First-principles data

According to PBE0-D3(BJ), the gas-phase reaction B(SiMe3)Cl2 → BCl2 + SiMe3 has a B-L bond length in the reactant (L = leaving ligand, bound through Si) of 2.026 Å, a total Wiberg-Mayer bond index to the leaving ligand of 0.91, a relaxed bond stiffness (inverse compliance) of the bond being cleaved of 209 N/m, a sum of Bader atomic charges over the leaving ligand in the reactant of 0.66 e and an electronic dissociation energy with fragments kept at their geometries in the reactant of 372 kJ/mol.